| formula | symmetry | case | method | result |
|---|---|---|---|---|
| ScRhSnAl4 | P4/mmm | on the lattice of ScRhGaAl4 | PBEsol | density of states within about 0.2 eV of the Fermi level 0.315 states/eV per atom; shear modulus (Hill average) 61.59 GPa; Young's modulus (Hill average) 160.2 GPa; elastic constant C11 239.9 GPa; elastic constant C12 72.57 GPa; elastic constant C13 86.37 GPa |
| orthorhombic AuZn$_5$ | Cmmm | - | LDA | density of states within about 0.2 eV of the Fermi level 0.286 states/eV per atom |
| cubic In$_2$CaGe | Fm$\bar{3}$m | - | HSEsol | density of states within about 0.2 eV of the Fermi level 0.288 states/eV per atom; mean Fermi velocity 11.06 10⁵ m/s |
| Ta2Te3 | C2/m | -1.5% uniaxial strain along [010], other dimensions held | r²SCAN+D3(BJ) | density of states within about 0.2 eV of the Fermi level 0.398 states/eV per atom; energy relative to the unstrained cell 2.599 meV/atom; uniaxial stress, positive in tension -1.738 GPa |
| Cu7Sb | Fm-3m | - | HSE06 | density of states within about 0.2 eV of the Fermi level 0.246 states/eV per atom |
| Fe3CoPtNi | P4mm | - | WC | density of states within about 0.2 eV of the Fermi level 0.966 states/eV per atom; spin polarisation near the Fermi level -62.96 %; largest spin moment on one atom 2.767 μB |
| tetragonal WC | P4/nmm | - | MS2 | density of states within about 0.2 eV of the Fermi level 0.482 states/eV per atom; mean Fermi velocity 7.138 10⁵ m/s |
| orthorhombic Ni$_3$GeS$_4$ | Pmm2 | - | AM05 | density of states within about 0.2 eV of the Fermi level 0.764 states/eV per atom |
| Pd5Ag2Te | I4mm | +2.4% uniaxial strain along [001], other dimensions held | r2SCAN | density of states within about 0.2 eV of the Fermi level 0.413 states/eV per atom; energy relative to the unstrained cell 5.182 meV/atom; uniaxial stress, positive in tension 3.937 GPa |
| tetragonal CoRuCuAl$_2$ | P4mm | - | WC | density of states within about 0.2 eV of the Fermi level 0.714 states/eV per atom |
| tetragonal CaAgS$_2$ | P4/mmm | - | BLYP | density of states within about 0.2 eV of the Fermi level 0.351 states/eV per atom; mean Fermi velocity 6.224 10⁵ m/s |
| LaNiO2 | P4/mmm | +0.8% uniaxial strain along [001] | HSE06 | density of states within about 0.2 eV of the Fermi level 0.064 states/eV per atom; spin polarisation near the Fermi level 72.03 %; largest spin moment on one atom 1.023 μB; energy relative to the unstrained cell 0.663 meV/atom; uniaxial stress, positive in tension 1.934 GPa |
| trigonal TiZrTaSe$_6$ | P3m1 | +1.5% biaxial strain parallel to (0001) | LDA | density of states within about 0.2 eV of the Fermi level 0.446 states/eV per atom |
| ZrWSe2Te2 | P-3m1 | - | r²SCAN+rVV10 | density of states within about 0.2 eV of the Fermi level 0.439 states/eV per atom |
| Hf5Se3S | Cm | - | optB88-vdW | density of states within about 0.2 eV of the Fermi level 0.483 states/eV per atom |
| monoclinic V$_3$Te$_2$Se$_4$ | Cm | uniaxially strained by -2% along [010] | optB88-vdW | density of states within about 0.2 eV of the Fermi level 0.570 states/eV per atom |